MgPd3As (C2/m) by r2SCAN → Pd-4d N(EF) per eV per Pd atom 0.29, As-4s N(EF) per eV per As atom 0.075, As-4p N(EF) per eV per As atom 0.52
MnFe₆P₄ (P6̄m2, no. 187) by r2SCAN → Mn-3d N(EF) per eV per Mn atom 0.37, Fe-3d N(EF) per eV per Fe atom 0.72, P-3p N(EF) per eV per P atom 0.17
LaAcTh2Sb4 (P2/m) by r2SCAN+rVV10 → La-5d N(EF) per eV per La atom 0.59, La-4f N(EF) per eV per La atom 0.11, Ac-6d N(EF) per eV per Ac atom 0.54, Ac-5f N(EF) per eV per Ac atom 0.092, Th-6d N(EF) per eV per Th atom 0.65, Th-5f N(EF) per eV per Th atom 0.29
Co₂Pt₃Zn (P4/mmm, no. 123) by r2SCAN → Co-3d N(EF) per eV per Co atom 0.98, Pt-5d N(EF) per eV per Pt atom 0.27, Zn-3d N(EF) per eV per Zn atom 0.009